Computed values

| compound | space group | theory | remark | magnetization M [Bohr magnetons per atom] | experiment |
|---|---|---|---|---|---|
| CoBC4N4 | #132 | r2SCAN | - | 0.00 | - |
| rhombohedral BiFeO3 | R3c | r2SCAN | - | 0.00 | BiFeO3 (perovskite): saturation moment per atom 0.01 μB (in a saturating field, 5 K, weak ferromagnetism of canted antiferromagnet, epitaxial film, SQUID magnetometry) |
| Sr4Bi2O | #139 | HSE06 | - | 0.00 | - |
| C14 W2Co3Si | - | r2SCAN | the magnetic order is undecided | 0.13 | - |